Sr3Ag8TiNb3O13 (P-1) by r2SCAN+rVV10 => current spin polarisation (positive for majority spin) 0.00 %
SnBiSb₂ (R3m) by r2SCAN+rVV10 => crystal density 7.67 g/cm³, cohesion energy 2.89 eV/atom, DOS at the Fermi level 0.466 per eV per atom
Cs₃TaO₄ (P6₃mc) by PBE0 => theoretical VBM–CBM gap 5.00 eV
Ag₂NOF₇(11-2) surface (C2) by r2SCAN+rVV10 => surface formation energy 0.21 J/m2
LuGaO₃ (P6₃/mmc) by r2SCAN => crystal density 8.16 g/cm³, formation energy with respect to competing phases 36 meV per atom, cohesion energy 6.11 eV/atom; vs experiment: LuGaO3 (phase not stated): density = 8.8 g/cm³
V₅MoGe₂ (P-4m2) by r2SCAN => average volume per atom 13.6 Å³ per atom
Ni3Cu2P8 (P-1) by r2SCAN => net magnetic moment μ 0.00 μB/atom
TiVSiO6 (P42nm) by r2SCAN+U => theoretical minimum direct band gap 1.62 eV
Sc2Ti5Ge2N10 (P-3m1), (0001) surface by r2SCAN => electron work function 5.19 eV
Ca₂Te₂O₇ (Fd-3m) by r2SCAN => net magnetic moment μ 0.00 μB/atom
Ti₂NbWC₄ (P6₃/mmc) by r2SCAN with the coupling to phonons => electronic heat capacity coefficient γ_el (r2SCAN functional) 7.72 mJ/(mol K²)
Hf₂CN(10-14) surface (R-3m) by r2SCAN => surface formation energy 1.74 J/m2